Simulation summary

| crystal | space group | functional | result |
|---|---|---|---|
| V3MoO6 | R3, rhombohedral | r2SCAN+U | square root of the c-axis mean-square displacement (MSD) of V at 298 K 0.064 Å; root mean square atomic displacement (V, ⊥ c, 298 K) 0.062 Å; square root of the c-axis mean-square displacement (MSD) of Mo at 298 K 0.062 Å; root mean square atomic displacement (Mo, ⊥ c, 298 K) 0.059 Å; square root of the c-axis mean-square displacement (MSD) of O at 298 K 0.080 Å; root mean square atomic displacement (O, ⊥ c, 298 K) 0.071 Å |
| Ga2Se2S | Cc, monoclinic | r2SCAN meta-GGA | root mean square displacement (RMSD) of S along the crystallographic a axis at 298 K 0.122 Å; rms vibrational amplitude of S in the b direction at 298 K 0.111 Å; square root of the c-axis mean-square displacement (MSD) of S at 298 K 0.150 Å |
| LiAlAs2O7 | C2, monoclinic | r2SCAN meta-GGA | root mean square displacement (RMSD) of As along the crystallographic a axis at 298 K 0.064 Å; rms vibrational amplitude of As in the b direction at 298 K 0.063 Å; square root of the c-axis mean-square displacement (MSD) of As at 298 K 0.060 Å; root mean square displacement (RMSD) of O along the crystallographic a axis at 298 K 0.094 Å; rms vibrational amplitude of O in the b direction at 298 K 0.081 Å; square root of the c-axis mean-square displacement (MSD) of O at 298 K 0.091 Å |
| Ba2AlSbSe5 | Cmc2_1, orthorhombic | r2SCAN+rVV10 | root mean square displacement (RMSD) of Ba along the crystallographic a axis at 298 K 0.094 Å; rms vibrational amplitude of Ba in the b direction at 298 K 0.125 Å; square root of the c-axis mean-square displacement (MSD) of Ba at 298 K 0.117 Å; root mean square displacement (RMSD) of Al along the crystallographic a axis at 298 K 0.097 Å; rms vibrational amplitude of Al in the b direction at 298 K 0.105 Å; square root of the c-axis mean-square displacement (MSD) of Al at 298 K 0.113 Å |
| Ag2HgGeSeS3 | Cm, monoclinic | r2SCAN meta-GGA | root mean square displacement (RMSD) of S along the crystallographic a axis at 298 K 0.144 Å; rms vibrational amplitude of S in the b direction at 298 K 0.134 Å; square root of the c-axis mean-square displacement (MSD) of S at 298 K 0.133 Å |